Calculated properties

crystal & system & functional & remark & ¹⁷O quadrupolar coupling constant C_Q [MHz] & asymmetry parameter η of the electric field gradient tensor \\
\hline
a-InGaZnO₄ & O atom (bonded to 2 Ga and 1 Zn; 3.92 Å from the defect) at an O vacancy (charge 0; the missing O was bonded to 1 Ga and 3 Zn; nearest metals Zn at 1.7 Å, Zn at 1.8 Å, Ga at 1.8 Å, Zn at 2.6 Å and In at 3.4 Å) & DFT (r2SCAN) & such values missed their lab check; a learned potential made the glass & 3.51 & 0.69 \\